Calculated properties

[r²SCAN ΔSCF] IGZO (InGaZnO4) (P2/m, No. 10), (O_i + Al_Ga) complex, Ga and Zn ordered in rows, charge 0, on the O site with 1 Ga at 1.94 Å and 3 In at 2.21 to 2.23 Å, atom: O with 1 Al at 1.84 Å, 2 Zn at 1.97 Å, 1 Ga at 2.01 Å and 1 O at 2.37 Å, 1.8 Å from the defect (remark: such values missed their lab check): O 1s XPS chemical shift vs. the equivalent site in the defect-free crystal = -0.02 eV, O 1s core-level shift with respect to the site-averaged pristine bulk value = 0.05 eV, O 1s initial-state CLS vs. the equivalent site in defect-free bulk = -0.25 eV, final-state relaxation contribution to the O 1s BE shift from the perfect-lattice value at the same site = 0.23 eV
[r²SCAN ΔSCF on r²SCAN+rVV10 geometries] dried a-SiO2 with strained, exposed Si atoms and 1.4 free OH groups per nm², O atom (in C4H10O3P; bonded to H and P) of reacted BuPO3H2 (split into C4H10O3P (on Si) and H (on O)), adsorbate coverage of 0.69 per nm² (remark: not checked against measurements; one small patch, and a learned potential made the glass; the surface is metastable, as it has a lower form; other products may be lower): core-level O 1s binding-energy shift (relative to O bonded to H and P in gaseous BuPO3H2) = 0.32 eV, initial-state part of the O 1s shift (relative to O bonded to H and P in gaseous BuPO3H2) = 0.96 eV, final-state (screening) part of the O 1s shift (relative to O bonded to H and P in gaseous BuPO3H2) = -0.64 eV